Calculated properties

vdW-DF-cx run on vanadium niobium selenide (VNbSe4) (P-6m2, #187), (0001)-plane biaxial strain: -1.6% finished: DOS within ~0.2 eV of EF = 0.639 states/eV per atom, spin polarization around the Fermi energy = -12.23 %, largest on-site spin moment = 0.811 Bohr magnetons
DFT (LDA) run on hafnium palladium selenide (HfPdSe4) (P2/m, #10) finished: DOS within ~0.2 eV of EF = 0.272 states/eV per atom
DFT-PBE run on hafnium titanium silicide (HfTi3Si4) (Pm, #6), +2.4% strain along [001], no Poisson relaxation finished: DOS within ~0.2 eV of EF = 0.303 states/eV per atom
rVV10 run on ZnGeN2 (P-6m2) finished: DOS within ~0.2 eV of EF = 0.467 states/eV per atom, mean Fermi velocity ⟨vF⟩ = 3.244 10⁵ m/s